{"formula": "gallium nitride", "case": "point defect Ba(Ga), charge -1, no free-carrier scattering, 1e20 defects/cm³", "xc": "PBEsol (partly with r2SCAN force constants) + T-matrix and Boltzmann transport", "remark": "the same calculation in r2SCAN missed its lab check on dopants that give free carriers; the defect's scattering is probably a little low; from a small supercell, whose images affect the defect strongly", "mode-averaged phonon-defect scattering rate at 1 THz with only the interatomic force constants (IFCs) perturbed [ns⁻¹]": 0.39, "mode-averaged phonon-defect scattering rate at 1.5 THz with only the interatomic force constants (IFCs) perturbed [ns⁻¹]": 2.5, "mode-averaged phonon-defect scattering rate at 2 THz with only the interatomic force constants (IFCs) perturbed [ns⁻¹]": 15, "mode-averaged phonon-defect scattering rate at 3 THz with only the interatomic force constants (IFCs) perturbed [ns⁻¹]": 180, "mode-averaged phonon-defect scattering rate at 4 THz with only the interatomic force constants (IFCs) perturbed [ns⁻¹]": 79, "mode-averaged phonon-defect scattering rate at 6 THz with only the interatomic force constants (IFCs) perturbed [ns⁻¹]": 47}
{"formula": "formation of [Ga(C2O4)(H2O)4]⁺(aq) from [Ga(C2HO4)(H2O)5]²⁺(aq) with release of H⁺ and H2O into solution", "case": "ligand, in any protonation state: oxalate", "xc": "DLPNO-CCSD(T)/CBS//B3LYP-D4 plus ωB97M-V/SMD solvation with no outer waters and a literature proton hydration energy", "remark": "the same calculation in ωB97M-V/SMD missed its lab check; the method's mean absolute error on like measurements is 4.4 log units", "dissociation constant (pKa, 25 °C)": -9.3}